First-principles data

Q: What does DFT-r2SCAN give for VRe2B (Cmcm, No. 63)?
A: The crystallographic density D_x is 14.99 g/cm3, the energy above the convex hull of competing phases is 58 meV atom⁻¹, the crystal binding energy relative to isolated atoms is 6.90 eV/atom and the N(E_F) is 0.31 per eV per atom.

Task: estimate the DFT-r2SCAN result for Ag3Zn2Ga (P-3m1, No. 164).
Answer: crystallographic density D_x 9.14 g/cm3, energy above the convex hull of competing phases 53 meV atom⁻¹, crystal binding energy relative to isolated atoms 2.39 eV/atom and N(E_F) 0.22 per eV per atom

Task: estimate the r2SCAN+rVV10 result for Ag2HfTiO2(AsO4)2 (Pna21, No. 33).
Answer: crystallographic density D_x 5.47 g/cm3, energy above the convex hull of competing phases 43 meV atom⁻¹ and crystal binding energy relative to isolated atoms 5.26 eV/atom

Q: What does r2SCAN+rVV10 give for MgCdTe4 (R-3, No. 148)?
A: The crystallographic density D_x is 5.95 g/cm3, the energy above the convex hull of competing phases is 22 meV atom⁻¹ and the crystal binding energy relative to isolated atoms is 2.68 eV/atom.

Q: What does DFT-r2SCAN give for SmAl2C2 (P-3m1, No. 164)?
A: The crystallographic density D_x is 5.71 g/cm3, the energy above the convex hull of competing phases is -9 meV atom⁻¹ and the N(E_F) is 0.21 per eV per atom.

Task: estimate the DFT-r2SCAN result for Cu2MgZrO4 (C2/m, No. 12).
Answer: crystallographic density D_x 5.05 g/cm3, energy above the convex hull of competing phases 64 meV atom⁻¹ and crystal binding energy relative to isolated atoms 5.59 eV/atom

Q: What does r2SCAN+rVV10 give for Na5(IO3)4F·2H2O (I4, No. 79)?
A: The crystallographic density D_x is 3.33 g/cm3, the energy above the convex hull of competing phases is 75 meV atom⁻¹ and the crystal binding energy relative to isolated atoms is 3.29 eV/atom.

Q: What does DFT-PBEsol give for MoO2 (Pbcn)?
A: The crystallographic density D_x is 6.64 g/cm3, the energy above the convex hull of competing phases is 39 meV atom⁻¹ and the N(E_F) is 0.38 per eV per atom.
When MoO2 (rutile-type) is measured, the density is 6.47 g/cm³.

Q: What does r2SCAN+D4 give for HfTe (P-3m1)?
A: The crystallographic density D_x is 10.90 g/cm3, the energy above the convex hull of competing phases is 209 meV atom⁻¹ and the N(E_F) is 0.46 per eV per atom.

Q: What does DFT-r2SCAN give for Li2Rh2H3 (Cmmm, No. 65)?
A: The crystallographic density D_x is 6.47 g/cm3, the energy above the convex hull of competing phases is 97 meV atom⁻¹ and the N(E_F) is 0.34 per eV per atom.

Q: What does DFT-r2SCAN give for RbZn2Sb2 (P-3m1, No. 164)?
A: The crystallographic density D_x is 5.14 g/cm3, the energy above the convex hull of competing phases is 52 meV atom⁻¹, the crystal binding energy relative to isolated atoms is 2.05 eV/atom and the N(E_F) is 0.40 per eV per atom.

Q: What does DFT-r2SCAN give for Mg6Pd3Sn (C2/c, No. 15)?
A: The crystallographic density D_x is 5.17 g/cm3, the energy above the convex hull of competing phases is 14 meV atom⁻¹, the crystal binding energy relative to isolated atoms is 3.09 eV/atom and the N(E_F) is 0.34 per eV per atom.